elementary step MoO(OH)I₂* + * → MoOI₂* + OH* on Mo(321); rev-vdW-DF2 (remark: the barrier may be far too high, as the path may not begin at the reactant's lowest pose); TS Mo···O distance (bond cleavage) 2.57 Å; rigid-slab imaginary frequency at the first-order saddle point, given as a positive number 93 1/cm; Bader charge on the adsorbate in the transition state (net) -1.65 e; zero-point energy correction to the forward activation energy -0.02 eV